Calculated properties

Crystal & Case & Method & Remark & Thermochemical onset at 0 K [eV] \\
\hline
dissociative electron attachment to gas-phase CHI3 yielding CI3⁻ + H & - & CCSD(T)//ωB97X-D3(BJ) & not checked against measurements & 1.39 \\
reaction BH2(CH=CH2)(g) + e⁻ → BH2(g) + C2H3⁻(g) & - & CCSD(T)//ωB97X-D3(BJ) & not checked against measurements & 4.31 \\
gas-phase dissociative electron attachment e⁻ + iPrCpH → C7H9 (SMILES C[CH]C1=CC=CC1) + CH3⁻ & parent molecule: 1-isopropylcyclopentadiene & r²SCAN-D4//ωB97X-D3(BJ) & not checked against measurements & 2.51 \\
the gas-phase ion-pair formation e⁻ + SnCl4(NHMe2) → SnCl3(NHMe2)⁺ + Cl⁻ + e⁻ & - & PBE0-D3(BJ)//ωB97X-D3(BJ) & not checked against measurements & 6.50 \\
electron-impact dissociative attachment of GaHF2 gas forming GaF2 and H⁻ & - & B2GP-PLYP-D3(BJ)//ωB97X-D3(BJ) & not checked against measurements & 2.82 \\
gas-phase ion-pair formation e⁻ + HfMeF3 → HfMeF2⁺ + F⁻ + e⁻ & - & CCSD(T)//ωB97X-D3(BJ) & not checked against measurements & 11.12 \\
fragmentation of gaseous SiCl3(NH2) into SiCl3 and NH2⁻ upon electron capture & - & CCSD(T)//ωB97X-D3(BJ) & not checked against measurements & 3.99 \\
gas-phase dissociative electron attachment e⁻ + RuEt → Ru + C2H5⁻ & - & PBE0-D3(BJ)//ωB97X-D3(BJ) & not checked against measurements; a species has a lower, rearranged form; an atom's spin-orbit lowering may be too small & 2.44 \\
gas-phase dissociative electron attachment e⁻ + MoCl4(OtBu) → MoCl3(OtBu)⁻ + Cl & - & PBE0-D3(BJ)//ωB97X-D3(BJ) & not checked against measurements & 0.25 \\
the gas-phase ion-pair formation e⁻ + LaCl2(SH) → LaCl2⁺ + SH⁻ + e⁻ & - & B2GP-PLYP-D3(BJ)//ωB97X-D3(BJ) & not checked against measurements & 7.72 \\
gas-phase dissociative electron attachment e⁻ + GaHMe2 → GaHMe + CH3⁻ & - & B2GP-PLYP-D3(BJ)//ωB97X-D3(BJ) & not checked against measurements & 3.24 \\
electron-impact polar dissociation of AlI gas to I⁻ + Al⁺ & - & r²SCAN-D4//ωB97X-D3(BJ) & not checked against measurements & 6.81 \\
gas-phase dissociative ionization e⁻ + BCl(OtBu) → B(OtBu) + Cl⁺ + 2 e⁻ & - & ωB97M-V//ωB97X-D3(BJ) & not checked against measurements & 15.99 \\
electron-impact dissociative attachment of WCl(OH) gas forming W(OH) and Cl⁻ & - & PBE0-D3(BJ)//ωB97X-D3(BJ) & not checked against measurements; a ground state's spin is unsure & 1.32 \\
the gas-phase ion-pair formation e⁻ + CO(OH)2 → C(OH)2⁺ + O⁻ + e⁻ & parent molecule: carbonic acid & PBE0-D3(BJ)//ωB97X-D3(BJ) & not checked against measurements & 14.22 \\
e + Co(CO)(NO)(N2) → NO + Co(CO)(N2)+ + 2e (dissociative ionization, gas phase) & - & ωB97M-V//ωB97X-D3(BJ) & not checked against measurements; spin-contaminated & 7.95 \\